First-principles data

Formula & Case & Functional & Remark & (+5/+4) charge transition level above the a-In$_{2}$O$_{3}$ VBM [eV] & (+4/+3) charge transition level above the a-In$_{2}$O$_{3}$ VBM [eV] \\
\hline
indium vacancy with 2 incorporated hydrogen atoms near the interface of amorphous HfO$_{2}$ on amorphous In$_{2}$O$_{3}$ & 3.0 Å into the a-In$_{2}$O$_{3}$ from interface 1 & HISS & one site in one model; a metastable level in HSE06; includes a wider rearrangement of the stack; a broken-symmetry spin state; the same calculation in HSE06 missed its lab check & 1.77 & 1.00 \\